Simulation summary

Crystal; Symmetry; System; Theory; Result
ordered PbCdS1.75Se0.25; #156; -; PBEsol; energy of formation -0.45 eV/atom
V3W5; #229; uniaxially strained by -1.2% along [111]; PBEsol; "density of states within about 0.2 eV of the Fermi level 0.546 states/eV per atom; uniaxial stress, positive in tension -3.774 GPa"
Li3MgTl4; #115; -; PBEsol; volume 22.6 Å³/atom
LiRuO3; #148; -; PBEsol+DMFT; "largest lasting moment of a d shell in the paramagnet 1.333 μB; largest instantaneous moment of a d shell 2.063 μB"
Cu6Hf2TaAs6; #162; -; WC; calculated band gap 0.00 eV
Ca2AgCuS2F2; #115; -; evGW0@r²SCAN; "calculated smallest direct gap 2.435 eV; median energy of the optical transitions 7.156 eV"
Na3BiSe4; Cmmm; -; PET-OMAD-S (machine-learned potential); "shear modulus (Hill average) 14.48 GPa; Young's modulus (Hill average) 37.32 GPa; Poisson's ratio (Hill average) 0.289; longitudinal speed of sound in a polycrystal 3.152 km/s; transverse speed of sound in a polycrystal 1.718 km/s; elastic Debye temperature 194.8 K"
Hf4GaGeC2; #187; -; MACE-MPA-0 (machine-learned potential); lowest optical phonon at the zone centre (negative if imaginary) 55.11 cm⁻¹
LiFeI4; #10; without spin polarization; rev-vdW-DF2; volume 29.4 Å³/atom
CaAu4Hg2; #139; -; PBEsol; volume 20.3 Å³/atom
ScInGe; #63; -; PBEsol; elastic Debye temperature 274.9 K
Au6In5Bi; #155; -; HSE06; volume 23.0 Å³/atom